thortveitite-type magnesium pyroarsenate; DFT (r2SCAN); shear modulus μ: 56 GPa; elastic modulus (E): 146 GPa
Pd6Au2B in P-3m1; DFT (r2SCAN); shear modulus μ: 47 GPa; elastic modulus (E): 130 GPa
YThFe4Ge4 in P4/mmm; DFT (PBEsol); shear modulus μ: 73 GPa; elastic modulus (E): 189 GPa
spinel CdAl2O4 in Fd-3m; r²SCAN+rVV10; shear modulus μ: 71 GPa; elastic modulus (E): 189 GPa